Calculated properties

Na2AgSbBr6 [R3], neutral Br vacancy (site 1 of 2), 40-atom cell
functional: TASK
cell spin magnetic moment: 0.997 μ_B
largest on-site spin moment: 0.389 μ_B

monoclinic InGa3P3Sb [No. 6], neutral Ga-on-In antisite defect, calculated in a cell of 32 atoms
functional: r²SCAN
mean outward relaxation of the nearest neighbours around the defect: -0.134 Å
largest atomic shift in the host crystal: 0.146 Å

monoclinic MgCdHf2Ti2O10 [No. 8]
functional: LDA
remark: doubtful
average electron effective mass: 4.20 m₀

monoclinic ScAl2B3N6 [No. 8], O substituting for N (site 3 of 6), x_O = 8.33%
functional: rev-vdW-DF2
cell spin magnetic moment: 0.999 μ_B
largest on-site spin moment: 0.231 μ_B

(11-20)-oriented rhombohedral AgAsO3 surface [No. 148], 9.8 Å thick film
functional: HISS
E_vac − E_VBM: 7.92 eV

(100)-oriented tetragonal MgTi2Ga2 surface [No. 127], 10.4 Å thick film
functional: SevenNet-0 (machine-learned potential)
specific surface energy: 1.58 J/m^2

orthorhombic Ta3B4 [No. 71], Br substituting for B (3-fold site), 1 of 20 replaced
functional: r²SCAN
lattice constant a: 3.161 Å
b lattice parameter: 3.341 Å
unit cell dimension c: 14.30 Å
average distance from the dopant site to its 3 nearest neighbors: 2.257 Å
volume change per atom: 4.729 %

monoclinic Pb4S3Se [No. 10], neutral Se-on-S antisite defect (site 1 of 3), 32-atom cell, chemical potentials of the pure elements
functional: HSE06
remark: doubtful: it includes the strain energy of another functional's geometry
formation energy E_f: 0.00 eV

(110)-oriented monoclinic bismuth pyrotitanate surface [No. 12], 5.6 Å thick film
functional: vdW-DF3-opt2
E_vac − E_VBM: 6.96 eV

Ruddlesden-Popper Ba2SnO4 [I4/mmm], Ti substituting for Sn, 1 in 5
functional: r2SCAN+D3(BJ)
substitution energy: -4.51 eV

AlB2-type hafnium diboride, Ir substituting for Hf, 1 of 8 replaced
functional: PBEsol
density of states within about 0.4 eV of the Fermi energy: 0.202 states/eV per atom

Mg2C [Fm-3m], (111) surface, 15.7 Å film
functional: BEEF-vdW
electron affinity: 2.56 eV

tetragonal Ca2Pt7GaP3 [No. 119], neutral Ga-on-Pt antisite defect (site 1 of 4), calculated in a cell of 26 atoms
functional: r²SCAN
mean outward relaxation of the nearest neighbours around the defect: -0.036 Å
largest atomic shift in the host crystal: 0.226 Å

trigonal Cr2PdTe6 [No. 162], two-dimensional crystal, layer number N = 1
functional: rVV10
cleavage energy Ecl: 0.56 J/m^2

ScBi2AlO6 [P21/c], Si substituting for Bi, 1 in 8
functional: HISS
remark: doubtful: differences from other cells or methods may come from unequal k-meshes, smearings or other settings
largest on-site spin moment: 0.189 μ_B

triclinic Ge3Se5O [No. 1]
functional: r²SCAN
excess enthalpy over a mechanical mixture of P3121 GeO2 and P3121 GeSe2: 52.26 meV atom⁻¹